{"compound": "InAl3Ga4N8", "space_group": "R-3m, rhombohedral", "method": "PBEsol+D3", "remark": "doubtful: it includes the strain energy of another functional's geometry", "ΔH_mix relative to GaInN2 (R-3m) and GaAlN2 (R-3m) [meV atom⁻¹]": 66.08}